Within MACE-MPA-0 (machine-learned potential), orthorhombic TiNiGe [Pnma, no. 62] is found to have an E_f of -0.68 eV/atom.
Within MS0, Zn3HgS3Se [Amm2] is found to have an E_f of -0.61 eV/atom.
Within PBEsol, monoclinic Mg₆TeS₄Se [Cm, no. 8] is found to have an E_f of -1.28 eV/atom.
Within rVV10, tetragonal WPt₃Cu₂ [P4/mmm, no. 123] is found to have an E_f of -0.19 eV/atom.
Within PET-OMAD-S (machine-learned potential), rhombohedral Sn₇S₃Se₄ [R3m, no. 160] is found to have an E_f of -0.45 eV/atom.
Within r2SCAN, CsRbCa2As2 [P4mm] is found to have an E_f of -1.05 eV/atom.
Within PBEsol+D3(BJ), monoclinic Ba₂MgIn₃ [Cm, no. 8] (remark: doubtful: it includes the strain energy of another functional's geometry) is found to have an E_f of -0.44 eV/atom.
Within r2SCAN, monoclinic Cd₃Hg₃Se₂Te₃S [Cm, no. 8] is found to have an E_f of -0.43 eV/atom.